Ca2AgZn3 in Cm by r²SCAN → occupation n_4d per Ag atom 9.9, centroid of the occupied Ag 4d PDOS (E_F = 0) -5.13 eV, occupation n_3d per Zn atom 10, centroid of the occupied Zn 3d PDOS (E_F = 0) -7.35 eV
Rb2WCl4F2 in C2/m by r²SCAN+U+rVV10 → occupation n_4p per Rb atom 6.0, mean energy of the filled rubidium 4p states measured from the valence band edge -9.87 eV, occupation n_5d per W atom 3.6, mean energy of the filled tungsten 5d states measured from the valence band edge -3.74 eV, occupation n_3p per Cl atom 5.5, mean energy of the filled chlorine 3p states measured from the valence band edge -2.88 eV